Simulation summary

Q: What does DFT (LDA) give for hexagonal Ti3AgS3 (space group P63/mmc, no. 194)?
A: The volume is 17.7 Å³/atom.

Q: What does rev-vdW-DF2 give for tetragonal Sc2BiO4I (space group P4/mmm, no. 123)?
A: The hole mass (harmonic mean over directions) is 0.886 m_e.

Task: estimate the DFT-PBEsol result for hexagonal Sc2MgSnO6 (space group P-6m2, no. 187).
Answer: hole mass (harmonic mean over directions) 1.193 m_e

Task: estimate the DFT-r2SCAN result for trigonal HfZr2N3 (space group P-3m1, no. 164) ([11-20] axis strained uniaxially by +1.2%).
Answer: volume 11.9 Å³/atom

Task: estimate the PET-MAD-S 1.6 (machine-learned potential) result for trigonal HfZrCN (space group P3m1, no. 156).
Answer: volume 12.3 Å³/atom

Q: What does DFT-PBEsol give for orthorhombic PdZnPb8 (space group C222, no. 21)?
A: The volume is 27.4 Å³/atom.

Q: What does DFT-r2SCAN give for rhombohedral AgInO3 (space group R3m, no. 160) (remark: doubtful: it includes the strain energy of another functional's geometry)?
A: The energy of formation is -0.84 eV/atom.

Task: estimate the MACE-MPA-0+D3(BJ) (machine-learned potential) result for hexagonal MoSSe (space group P-6m2, no. 187).
Answer: volume 19.0 Å³/atom

Task: estimate the PET-OMat-S (machine-learned potential) result for trigonal Mo3CoPt2Si3 (space group P3m1, no. 156).
Answer: energy of formation -0.14 eV/atom

Task: estimate the WC result for monoclinic Hf4PtCd (space group C2/m, no. 12).
Answer: density of states within about 0.2 eV of the Fermi level 0.619 states/eV per atom

Task: estimate the EAM (force field) result for WMo (space group Pmm2) (+1.2% uniaxial strain along [010]).
Answer: energy relative to the unstrained cell 2.513 meV/atom and uniaxial stress, positive in tension 4.243 GPa

Q: What does GFN1-xTB (tight binding) give for monoclinic InGa4ScN6 (space group Cm, no. 8) (remark: without LO-TO splitting)?
A: The top optical phonon is 563 cm-1.

Experimentally, MnAu2 (tetragonal, I4/mmm) at ambient pressure has an ordered moment of 3.04 μB (for Mn, 290 K).
Q: What does DFT-r2SCAN give for tetragonal MnAu2 (space group I4/mmm, no. 139) (at 5 gigapascals)?
A: The density of states within about 0.2 eV of the Fermi level is 0.283 states/eV per atom, the mean Fermi velocity is 9.263 10⁵ m/s, the spin polarisation near the Fermi level is -4.01 % and the largest spin moment on one atom is 3.979 μB.

Task: estimate the DFT-PBE result for orthorhombic AgAsS (space group Pnma, no. 62).
Answer: energy of formation -0.08 eV/atom

Q: What does DFT-PBE give for trigonal TiPBr (space group P3m1, no. 156) (remark: doubtful: it includes the strain energy of another functional's geometry)?
A: The energy of formation is -0.84 eV/atom.

Q: What does rev-vdW-DF2 give for tetragonal Cd4Se3Te (space group P4/mmm, no. 123)?
A: The density of states within about 0.2 eV of the Fermi level is 0.316 states/eV per atom.